1. hexagonal SmPtSn (space group P-62m, #189): DFT-r2SCAN critical temperature Tc (Coulomb pseudopotential μ* = 0.10, 4f moments excluded) 0.00 K, critical temperature Tc (Coulomb pseudopotential μ* = 0.16, 4f moments excluded) 0.00 K
2. TmAgSn (space group P63mc): DFT-r2SCAN critical temperature Tc (Coulomb pseudopotential μ* = 0.10, 4f moments excluded) 0.00 K, critical temperature Tc (Coulomb pseudopotential μ* = 0.16, 4f moments excluded) 0.00 K
3. DyZn5 (space group P6/mmm): DFT-r2SCAN critical temperature Tc (Coulomb pseudopotential μ* = 0.10, 4f moments excluded) 0.69 K, critical temperature Tc (Coulomb pseudopotential μ* = 0.16, 4f moments excluded) 0.12 K
4. HoPt (space group Pnma): DFT-r2SCAN critical temperature Tc (Coulomb pseudopotential μ* = 0.10, 4f moments excluded) 0.00 K, critical temperature Tc (Coulomb pseudopotential μ* = 0.16, 4f moments excluded) 0.00 K
5. tetragonal TmCuAs2 (space group P4/nmm, #129): DFT-r2SCAN critical temperature Tc (Coulomb pseudopotential μ* = 0.10, 4f moments excluded) 0.95 K, critical temperature Tc (Coulomb pseudopotential μ* = 0.16, 4f moments excluded) 0.20 K
6. hexagonal NdPdAs (space group P6_3/mmc, #194): DFT-r2SCAN critical temperature Tc (Coulomb pseudopotential μ* = 0.10, 4f moments excluded) 0.00 K, critical temperature Tc (Coulomb pseudopotential μ* = 0.16, 4f moments excluded) 0.00 K
7. Nd4MgIr (space group F-43m): DFT-r2SCAN critical temperature Tc (Coulomb pseudopotential μ* = 0.10, 4f moments excluded) 1.3 K, critical temperature Tc (Coulomb pseudopotential μ* = 0.16, 4f moments excluded) 0.43 K
8. hexagonal SmCuCd (space group P-62m, #189): DFT-r2SCAN critical temperature Tc (Coulomb pseudopotential μ* = 0.10, 4f moments excluded) 1.3 K, critical temperature Tc (Coulomb pseudopotential μ* = 0.16, 4f moments excluded) 0.39 K
9. cubic HoIr2 (space group Fd-3m, #227): DFT-r2SCAN critical temperature Tc (Coulomb pseudopotential μ* = 0.10, 4f moments excluded) 0.24 K, critical temperature Tc (Coulomb pseudopotential μ* = 0.16, 4f moments excluded) 0.00 K
10. orthorhombic TbPdGa (space group Pnma, #62): DFT-r2SCAN critical temperature Tc (Coulomb pseudopotential μ* = 0.10, 4f moments excluded) 1.8 K, critical temperature Tc (Coulomb pseudopotential μ* = 0.16, 4f moments excluded) 0.70 K
11. cubic Er4Sb3 (space group I-43d, #220): DFT-r2SCAN critical temperature Tc (Coulomb pseudopotential μ* = 0.10, 4f moments excluded) 1.9 K, critical temperature Tc (Coulomb pseudopotential μ* = 0.16, 4f moments excluded) 0.70 K
12. hexagonal Pr7Pt3 (space group P6_3mc, #186): DFT-r2SCAN critical temperature Tc (Coulomb pseudopotential μ* = 0.10, 4f moments excluded) 2.3 K, critical temperature Tc (Coulomb pseudopotential μ* = 0.16, 4f moments excluded) 1.1 K